Ba-La-Au compound BaLaAu10 (Pmmm) by DFT (r2SCAN) -> imaginary dielectric function ε_2 (interband only) at 0.5 eV 78, imaginary dielectric function ε_2 (interband only) at 0.75 eV 38, imaginary dielectric function ε_2 (interband only) at 1 eV 19, imaginary dielectric function ε_2 (interband only) at 1.25 eV 13, imaginary dielectric function ε_2 (interband only) at 1.5 eV 11, imaginary dielectric function ε_2 (interband only) at 2 eV 9.3
scandium hafnium titanium nitride Sc3Hf4TiN8 (R-3m) by DFT (r2SCAN) -> imaginary dielectric function ε_2 (interband only) at 3 eV 2.1, imaginary dielectric function ε_2 (interband only) at 5 eV 5.5